Calculated properties

Q: What does PBEsol give for an As interstitial in zinc-blende BP (#216) (charge state +1) (remark: from a small supercell, whose images affect the defect strongly)?
A: The distance from As to B (the nearest B) is 1.94 Å, the stretching force constant between As and B (the nearest B) is 14.6 eV/Å², the distance from As to P (the nearest P) is 2.13 Å, the stretching force constant between As and P (the nearest P) is 17.9 eV/Å², the distance from As to B (the 2nd to 3rd nearest B) is 2.20 Å and the stretching force constant between As and B (the 2nd to 3rd nearest B) is 4.6 eV/Å².